1. Zr30In5CBi18 (11-20) (space group R-3m): r²SCAN workfunction 4.04 eV
2. PdRaSi (210) (space group P2_13): r²SCAN workfunction 2.85 eV
3. ScIr2Al (space group Fm-3m), (210) surface: r²SCAN workfunction 3.96 eV
4. Ge3Se4 (20-1) (space group C2/m): r²SCAN workfunction 5.05 eV
5. IrPt3Si2 (space group P-4m2), (110) surface: PBEsol workfunction 5.11 eV
6. LuThSi2 (space group C2/c), (221) surface: r²SCAN workfunction 3.52 eV
7. Ra2S (01-13) (space group P-3m1): r²SCAN+D4 workfunction 2.32 eV
8. NiAs-type PtBi (space group P63/mmc), (21-30) surface: r²SCAN+rVV10 workfunction 4.37 eV
9. Zn2Mo3N (310) (space group P4_132): r²SCAN workfunction 4.46 eV
10. Ti3O (space group P63/mmc), (10-10) surface: r²SCAN workfunction 3.76 eV
11. Mn2Ni2Sn3 (space group Pnma), (100) surface: r²SCAN workfunction 4.35 eV
12. Zr2MgN3 (010) (space group Pnma): r²SCAN workfunction 2.34 eV
13. CoMo3Ti4 (10-17) (space group R-3m): r²SCAN workfunction 3.59 eV
14. Pb2GaHf4N2 (0001) (space group P-6m2): r²SCAN workfunction 4.42 eV
15. B2 PdLi (110): r²SCAN workfunction 3.89 eV
16. Ni3Fe5 (102) (space group P4/mmm): r²SCAN workfunction 4.25 eV